DFT results

amorphous-phase Al<sub>2</sub>O<sub>3</sub>, reaction Al-O + NH3 → Al-NH2 + H-O of one molecule with one Al-O bond, one bond selected for low E<sub>TS</sub>, r = 1.88 Å, CN(attacked Al) = 5 O, CN(leaving O) = 3 Al, θ(Al–O–Al) = 94° and 131° relative to the bond
functional: r²SCAN+rVV10
remark: a learned potential made the glass; other bonds change too; the attacked bond doesn't fully break
ΔE<sub>ZPE</sub> at the TS (vs. free gas + empty glass): 0.02 eV
change in zero-point energy on reaction (from the free molecule and the empty glass): 0.12 eV

OH-terminated amorphous SiO<sub>2</sub> (4.1 OH nm⁻²), reaction [CHO2]* + MoCl5 → Cl* + [CHO2]MoCl4 at a full inhibitor layer of HCOOH (bound by HCOOH + OH* → CHO2* + H2O; 4.1 per nm²), surface cell area 1.45 nm², p = 10 Pa
functional: transition-state theory on optB88-vdW//r²SCAN+rVV10
remark: not checked against measurements; an unconfirmed saddle; one patch of a glass that a learned potential made; the slab has a lower form; with estimated vibrations
Arrhenius activation energy of the reaction from the adsorbed state at 400 °C: 1.16 eV
lg(k/s⁻¹) for the reaction starting from the adsorbed state, 400 °C: 4.5
log10 of the back-reaction rate constant in s⁻¹ at 400 °C: 7.7
log10 of the reaction probability per impingement at T = 400 °C: -5.8

baddeleyite-type hafnia, Fe on the Hf site (Fe<sub>Hf</sub>), most stable geometry for each charge state
functional: DD-r²SCAN
remark: the supercell may bias an open shell's anisotropy; not checked against measurements
lowest principal elastic dipole moment at charge -1 and E<sub>F</sub> = E<sub>v</sub> (positive sign: defect expands the lattice): -7.3 eV
middle of the three eigenvalues of the elastic dipole P, charge state q = -1, Fermi level pinned at the VBM, P > 0 for expansion: -1.7 eV
largest elastic dipole eigenvalue at charge -1, Fermi energy at the valence-band maximum (positive if the lattice expands): 0.5 eV

Si(110), with one H on each top Si atom, etch step (*Si)(*SiH)2SiF + H2O(g) → (*SiH)2SiF(OH) + *SiH (H2O breaking the Si-Si back bond), 1.25 nm² cell
functional: transition-state theory on RPBE//r²SCAN+rVV10
remark: r2SCAN+rVV10 missed its lab check on barriers; a higher saddle may lie on the way
log₁₀ of the barrier-crossing rate (s⁻¹ per free site) from the gas phase at 25 °C and 1 Torr: -22.9
log₁₀ of the barrier-crossing rate (s⁻¹ per free site) from the gas phase at 250 °C and 1 Torr: -12.1
log₁₀ of the barrier-crossing rate (s⁻¹ per free site) from the gas phase at 600 °C and 1 Torr: -6.1

H_O (one H on an O site) in amorphous In-Ga-Zn oxide with In:Ga:Zn = 2:1:2, charge: -1, H–In bonds: 1.84 Å and 2.23 Å, nearest O to H: 2.63 Å
functional: r2SCAN
remark: a learned potential made the glass; this method's wavenumbers just missed their lab check
highest-frequency H vibrational mode (harmonic): 1354 cm⁻¹
Bader charge of H: -0.45 e

P21/c-phase Hf<sub>0.5</sub>Zr<sub>0.5</sub>O<sub>2</sub> doped with tungsten (12.5% of cation sites), charge-balanced by cation vacancies (6.25% of cation sites), fully relaxed, single Zr<sub>14</sub>Hf<sub>12</sub>W<sub>4</sub>O<sub>64</sub> SQS
functional: r2SCAN
remark: not checked against measurements; the polar phase is strongly distorted
energy relative to the polar orthorhombic Pca2_1 phase: -56.8 meV per formula unit

ring-C5 adsorbed on Ir(211), ring-C5: a ring of bare carbon atoms
functional: rev-vdW-DF2
d<sub>min</sub>(C–Ir), adsorbate C to surface Ir: 1.93 angstrom
maximum C-C bond length within the adsorbate: 1.51 angstrom

amorphous InGaZnO<sub>4</sub> quenched at 3 K/ps, Zn atom (bonded to 4 O; 3.88 Å from the defect) at an O vacancy holding one H (charge -1; as H on metal; the missing O was bonded to 1 Ga and 3 Zn; nearest metals Zn at 2.0 Å, Ga at 2.0 Å, In at 2.1 Å, Zn at 2.8 Å and Ga at 2.9 Å)
functional: r2SCAN
remark: not checked against measurements; a learned potential made the glass; metals trap two of the electrons, and in HSE06 such forms are almost never as stable as charge +1; without the cell's charged background, about 0.2 eV higher per unit of positive charge; with the core hole its sign may differ
Zn 1s XPS binding energy shift (initial-state approximation) referenced to the mean of all Zn sites in the defect-free film: -0.61 eV
initial-state chemical shift of the Zn 1s XPS binding energy from the same atom's defect-free value: -0.11 eV

hydroxylated ZrO<sub>2</sub>(-111) in the monoclinic phase, with 4.5 bridging OH/nm², bis(ethylcyclopentadienyl)ruthenium adsorbed on a full inhibitor layer of butanethiol (bound by BuSH + OH* → C4H9S* + H2O; 3.0 per nm²), less one molecule per cell,, 1.33 nm² periodic slab model
functional: transition-state theory on optB88-vdW//r²SCAN+rVV10
remark: not checked against measurements; with estimated vibrations
Arrhenius parameter E<sub>a</sub> of molecular desorption at 250 °C: 1.23 eV
log10 of the molecular desorption rate constant in s⁻¹ at 150 °C: 3.6
log10 of the molecular desorption rate constant in s⁻¹ at 250 °C: 6.4
log10 of the molecular desorption rate constant in s⁻¹ at 350 °C: 8.3

[SnF<sub>3</sub>(OH)]²⁻ dianion in the aqueous phase, see-saw coordination, S = 0 state
functional: ωB97M-V/SMD//B3LYP-D4 with no outer waters
intrinsic atomic orbital (IAO) charge of the Sn atom: 1.03 e
average F ligand charge (IAO): -0.79 e
OH ligand charge (IAO): -0.68 e
maximum hydrogen IAO charge: 0.359 e

F⁻ formation from gaseous NbF<sub>2</sub>Cl<sub>2</sub> by electron-induced ion-pair dissociation, leaving NbFCl<sub>2</sub>⁺
functional: PBE0-D3(BJ)//ωB97X-D3(BJ)
remark: not checked against measurements
thermochemical threshold at 0 K: 10.45 eV

amorphous InGaZnO_x (In/Ga/Zn molar ratio 1/1/2), 9 non-hydroxyl O atoms (those within 4 Å of the defect) at interstitial H (charge -1; as a hydroxyl; nearest metals Zn at 2.3 Å, Zn at 2.5 Å, Zn at 2.6 Å, In at 2.9 Å and Zn at 2.9 Å)
functional: r2SCAN
remark: not checked against measurements; a learned potential made the glass; it may ionize in a larger cell; metals trap two of the electrons, and in HSE06 such forms are almost never as stable as charge +1; includes a lasting rearrangement of the glass; without the cell's charged background, about 0.2 eV higher per unit of positive charge
mean O 1s ΔBE (initial state, same atoms, defective minus defect-free): 0.10 eV

SiBr adsorbed on Si-terminated Mo3Si(110)
functional: rev-vdW-DF2
Bader net charge Q<sub>ads</sub>: -0.21 e
change in work function due to adsorption of one adsorbate per 1.35 nm²: 0.19 eV
largest harmonic frequency of the adsorbed species: 491 cm⁻¹

gaseous Ti(MeCp)Br3, name: tribromo(methylcyclopentadienyl)titanium
functional: ωB97M-V//ωB97X-D3(BJ)
C 2p AO contribution to the ionized MO (vertical ionization): 48 %
Br 4p AO contribution to the ionized MO (vertical ionization): 41 %
Ti 3d AO contribution to the ionized MO (vertical ionization): 6 %
root-mean-square radius of the orbital emptied on vertical ionisation: 2.5 angstrom

β-Si3N4(0001) with 6.0 NH2 and 6.0 NH per nm², etch step (*N)2(*NH)HfF + H2O(g) → (*N)2HfF(OH)···*NH2 (H2O adding across the Hf-N back bond (to *NH); Hf in place of the reacting Si atom; the site also has a dative bond to *NH), 1.50 nm² cell
functional: r²SCAN+rVV10
Hf–O distance of the newly created bond at the product geometry: 2.06 angstrom
N–H distance of the newly created bond at the product geometry: 1.02 angstrom

host Ga-O bond close to the interface of an amorphous HfO<sub>2</sub> film on amorphous InGa<sub>3</sub>Zn<sub>2</sub>O<sub>8</sub>, 1.6 Å into the amorphous InGa3Zn2O8 from interface 2, total charge 0, reaction: among the atoms of Ga-O + H2, a step that breaks Ga-O, In-O, In-O, Hf-O, Hf-H and H-H and forms In-H, O-Hf and O-H
functional: HISS
remark: one path at one site in one model; the products have a lower arrangement; not checked against measurements
E<sub>FS</sub> relative to neutral site + H<sub>2</sub>(g): 1.62 eV

heavily boron-doped 3C-SiC (F-43m, doping concentration 3.0×10²¹ cm⁻³, 6.25% Si-site substitution), without spin-orbit coupling, periodic arrangement of neutral dopant atoms, undoped bulk r2SCAN cell dimensions
functional: LAK on r²SCAN geometries
remark: the same calculation in HSE06 missed its lab check
theoretical shift in bandgap energy from the undoped to the doped crystal (host-like band edges): -0.004 eV

H–Se pair (neutral atoms, isolated), lowest electronic state found, relative to the separated-atom limit
functional: scalar-relativistic r²SCAN
remark: not checked against measurements
E<sub>int</sub> at R = 1.2 Å: -2.194 eV

pristine Al(111), surface Al atom (bonded to 9 Al, and to Cl of the adsorbate; 0.2 Å above the adsorbate-free surface's top heavy atom; one of 2 alike) beside intact adsorbed SiH2Cl2, coverage = 0.91/nm2
functional: RPBE ΔSCF on r²SCAN+rVV10 geometries
remark: its lab check passed, but had no case like this; partly dissociated, with a bond stretched by over 18%; at best metastable, as a reacted form is lower
E<sub>B</sub>(Al 2p3/2) (E<sub>F</sub> = 0, calibrated to one experimental line): 73.07 eV
Al 2p3/2 core-level shift with respect to the substrate line: 0.43 eV

gaseous TaF2(OH), name: difluoro(hydroxo)tantalum
functional: ωB97M-V//ωB97X-D3(BJ)
remark: not checked against measurements
ionisation energy (vertical): 7.68 eV
adiabatic ionisation energy: 7.58 eV
adiabatic electron affinity: 0.42 eV

MoCl<sub>5</sub>/wz-ZnO(10-10), hydroxylated (terminal OH: 3.0 nm⁻², bridging OH: 3.0 nm⁻², H<sub>2</sub>O: 3.0 nm⁻²), coverage 0.75 per nm², reacted: split into MoOCl4 (with O from the surface, unbound) and Cl (on Zn), 1 Mo-Cl bond opened
functional: rev-vdW-DF2//r²SCAN+rVV10
remark: not checked against measurements; other products may be lower
E<sub>ads</sub> for reactive adsorption from the gas phase (negative if exothermic): -2.75 eV

tellurium-I, C interstitial defect (C<sub>i</sub>)
functional: DD-RSH-CAM
remark: a lower state may be missing; a charge may not be stable; this method missed its lab check
q<sub>max</sub> (stable charge states): 2 e

YPd<sub>2</sub>Sn [Fm-3m], crystal structure from r2SCAN
functional: r²SCAN+SOC + Boltzmann transport with a constant relaxation time
remark: the same calculation in r2SCAN missed its lab check on Hall coefficients for a constant mean free path; the lattice has imaginary phonons at 295 K in one or more functionals
ordinary R<sub>H</sub> (295 K, B → 0): 3.92 ×10⁻¹⁰ m³/C

Ga-substituted m-phase Hf<sub>0.5</sub>Zr<sub>0.5</sub>O<sub>2</sub> (P21/c) with a Ga cation fraction of 12.5% and a compensating O-vacancy fraction of 3.12%, epitaxially strained to the (001) plane of the polar phase at 0% biaxial strain, in its own lowest-energy orientation, single Hf<sub>14</sub>Zr<sub>14</sub>Ga<sub>4</sub>O<sub>62</sub> SQS
functional: r²SCAN+rVV10
cell volume per cation: 34.19 Å^3
average in-plane normal stress, (σ<sub>1</sub> + σ<sub>2</sub>)/2, tension positive: 0.9 GPa